Calculated properties

Crystal; Space group; Method; Complexity factor of the electrons by G0W0; Electron mass by G0W0, in the lightest direction [mₑ]; Electron mass by G0W0, in the heaviest direction [mₑ]; Assured complexity factor of the electrons by G0W0; Assured density-of-states mass of the electrons by G0W0 [mₑ]
Ti3Ca2O8; C2/m, no. 12; G₀W₀@r²SCAN; 1.5; 1.34; 5.75; 1.4; 2.58